Calculated properties

Task: estimate the r²SCAN+rVV10 result for HfO₂, tetragonal, S.G. P42/nmc, cation sites 12.5% Y and 6.25% W (zero pressure, one Hf₂₆Y₄W₂O₆₄ SQS) (remark: the tetragonal cell is distorted, and is tetragonal only on average).
Answer: Bader charge of Y (average) 2.26 e, Bader charge of Hf (average) 2.74 e, Bader charge of W (average) 3.13 e and Bader charge of O (average) -1.35 e